DFT results

## bare W(110) vs. methylated a-SiO₂ as a SiOCH model (2.8 nm⁻² Si-CH₃, 1.4 nm⁻² OH), initial uptake of tetrakis(dimethylamido)hafnium after the inhibitor butanal (100 Pa; a full layer wherever it stays), precursor pressure at the surface 10 Pa
transition-state theory on r2SCAN+rVV10 (no better than guessing on published processes) results
remark: this method missed its lab check on sticking probabilities; first steps on ideal surfaces, not a film's selectivity; one patch of a glass that a learned potential made; the slab may have a lower form; this approach missed its lab check on selectivity; uptake on SiOCH may be too high; uptake on W(110) may be too high
log10 of the uptake rate on W(110) over that on SiOCH (150 °C): -17.8
log10 of the uptake rate on W(110) over that on SiOCH (250 °C): -16.5
log10 of the uptake rate on W(110) over that on SiOCH (350 °C): -15.5